Simulation summary

r2SCAN predicts that YGeS (No. 139) has an average atomic basin volume of yttrium from Bader analysis of 14.6 Å³, an average atomic basin volume of germanium from Bader analysis of 23.2 Å³ and an average atomic basin volume of sulfur from Bader analysis of 25.1 Å³.

r2SCAN gives Y2Zn4Ga3Al (P-4m2) an average atomic basin volume of yttrium from Bader analysis of 16.6 Å³, an average atomic basin volume of zinc from Bader analysis of 18.4 Å³, an average atomic basin volume of gallium from Bader analysis of 20.0 Å³ and an average atomic basin volume of aluminum from Bader analysis of 12.7 Å³.

r2SCAN gives rubidium zirconium molybdenum oxide (Rb2ZrMo3O12) (No. 15) an average atomic basin volume of rubidium from Bader analysis of 27.2 Å³, an average atomic basin volume of zirconium from Bader analysis of 10.1 Å³, an average atomic basin volume of molybdenum from Bader analysis of 11.0 Å³ and an average atomic basin volume of oxygen from Bader analysis of 18.2 Å³.

r2SCAN gives intermetallic LiMg2Rh (No. 225) an average atomic basin volume of lithium from Bader analysis of 3.6 Å³, an average atomic basin volume of magnesium from Bader analysis of 7.1 Å³ and an average atomic basin volume of rhodium from Bader analysis of 46.0 Å³.

r2SCAN predicts that Au6GaGe (P-1) has an average atomic basin volume of gold from Bader analysis of 19.1 Å³, an average atomic basin volume of gallium from Bader analysis of 12.8 Å³ and an average atomic basin volume of germanium from Bader analysis of 15.3 Å³.

r2SCAN+rVV10 predicts that strontium gold telluride (SrAu2Te2) (No. 141) has an average atomic basin volume of strontium from Bader analysis of 20.5 Å³, an average atomic basin volume of gold from Bader analysis of 30.3 Å³ and an average atomic basin volume of tellurium from Bader analysis of 37.7 Å³.

r2SCAN predicts that intermetallic CaSn3 (No. 99) has an average atomic basin volume of calcium from Bader analysis of 14.6 Å³ and an average atomic basin volume of tin from Bader analysis of 31.1 Å³.

r2SCAN+U predicts that Na4CaFe4(PO4)6 (No. 5) has an average atomic basin volume of sodium from Bader analysis of 8.4 Å³, an average atomic basin volume of calcium from Bader analysis of 11.6 Å³, an average atomic basin volume of iron from Bader analysis of 7.8 Å³, an average atomic basin volume of phosphorus from Bader analysis of 2.8 Å³ and an average atomic basin volume of oxygen from Bader analysis of 14.6 Å³.

r2SCAN+rVV10 gives C6H3Cl2OTl (No. 5) an average atomic basin volume of thallium from Bader analysis of 32.4 Å³, an average atomic basin volume of hydrogen from Bader analysis of 6.6 Å³, an average atomic basin volume of carbon from Bader analysis of 10.3 Å³, an average atomic basin volume of oxygen from Bader analysis of 14.2 Å³ and an average atomic basin volume of chlorine from Bader analysis of 29.2 Å³.

r2SCAN gives potassium silver yttrium fluoride (KAgY2F8) (No. 47) an average atomic basin volume of potassium from Bader analysis of 17.4 Å³, an average atomic basin volume of silver from Bader analysis of 20.0 Å³, an average atomic basin volume of yttrium from Bader analysis of 12.0 Å³ and an average atomic basin volume of fluorine from Bader analysis of 14.0 Å³.

r2SCAN gives BaPtAg (P-6m2) an average atomic basin volume of barium from Bader analysis of 26.5 Å³, an average atomic basin volume of platinum from Bader analysis of 30.8 Å³ and an average atomic basin volume of silver from Bader analysis of 24.6 Å³.

r2SCAN gives intermetallic Ca2Ga (No. 189) an average atomic basin volume of calcium from Bader analysis of 17.7 Å³ and an average atomic basin volume of gallium from Bader analysis of 54.0 Å³.

r2SCAN gives potassium sodium copper fluoride (K3NaCu2F9) (No. 164) an average atomic basin volume of potassium from Bader analysis of 17.9 Å³, an average atomic basin volume of sodium from Bader analysis of 7.2 Å³, an average atomic basin volume of copper from Bader analysis of 7.6 Å³ and an average atomic basin volume of fluorine from Bader analysis of 13.8 Å³.

r2SCAN+rVV10 predicts that CH10BN3 (I41/amd) has an average atomic basin volume of carbon from Bader analysis of 4.0 Å³, an average atomic basin volume of hydrogen from Bader analysis of 6.4 Å³, an average atomic basin volume of boron from Bader analysis of 3.9 Å³ and an average atomic basin volume of nitrogen from Bader analysis of 16.3 Å³.

r2SCAN+U gives Ba2Cu2SbO6 (C2/m) an average atomic basin volume of barium from Bader analysis of 23.0 Å³, an average atomic basin volume of copper from Bader analysis of 12.3 Å³, an average atomic basin volume of antimony from Bader analysis of 9.1 Å³ and an average atomic basin volume of oxygen from Bader analysis of 13.7 Å³.

r2SCAN gives EuC2O2N2 (No. 161) an average atomic basin volume of europium from Bader analysis of 19.1 Å³, an average atomic basin volume of carbon from Bader analysis of 4.0 Å³, an average atomic basin volume of oxygen from Bader analysis of 14.8 Å³ and an average atomic basin volume of nitrogen from Bader analysis of 13.4 Å³.

r2SCAN predicts that Mg2Zn2Sn (Cmmm) has an average atomic basin volume of magnesium from Bader analysis of 7.0 Å³, an average atomic basin volume of zinc from Bader analysis of 23.0 Å³ and an average atomic basin volume of tin from Bader analysis of 36.7 Å³.

r2SCAN predicts that calcium gold antimonide (Ca2Au3Sb) (No. 25) has an average atomic basin volume of calcium from Bader analysis of 13.7 Å³, an average atomic basin volume of gold from Bader analysis of 27.4 Å³ and an average atomic basin volume of antimony from Bader analysis of 30.0 Å³.

r2SCAN predicts that Sr2Ni3PdSn4 (P-4m2) has an average atomic basin volume of strontium from Bader analysis of 18.8 Å³, an average atomic basin volume of nickel from Bader analysis of 18.2 Å³, an average atomic basin volume of palladium from Bader analysis of 22.4 Å³ and an average atomic basin volume of tin from Bader analysis of 24.7 Å³.

r2SCAN+rVV10 predicts that rubidium magnesium indium bromide (RbMgInBr6) (No. 163) has an average atomic basin volume of rubidium from Bader analysis of 29.4 Å³, an average atomic basin volume of magnesium from Bader analysis of 5.9 Å³, an average atomic basin volume of indium from Bader analysis of 15.1 Å³ and an average atomic basin volume of bromine from Bader analysis of 40.0 Å³.

r2SCAN gives intermetallic VCoRh (No. 8) an average atomic basin volume of vanadium from Bader analysis of 9.5 Å³, an average atomic basin volume of cobalt from Bader analysis of 11.8 Å³ and an average atomic basin volume of rhodium from Bader analysis of 16.4 Å³.

r2SCAN gives PtRh5S8 (F-43m) an average atomic basin volume of platinum from Bader analysis of 21.9 Å³, an average atomic basin volume of rhodium from Bader analysis of 14.7 Å³ and an average atomic basin volume of sulfur from Bader analysis of 17.8 Å³.

r2SCAN gives intermetallic Sc5Sn2 (No. 15) an average atomic basin volume of scandium from Bader analysis of 17.0 Å³ and an average atomic basin volume of tin from Bader analysis of 39.2 Å³.

r2SCAN gives yttrium chromium carbide (Y3CrC3) (No. 63) an average atomic basin volume of yttrium from Bader analysis of 15.0 Å³, an average atomic basin volume of chromium from Bader analysis of 14.7 Å³ and an average atomic basin volume of carbon from Bader analysis of 18.0 Å³.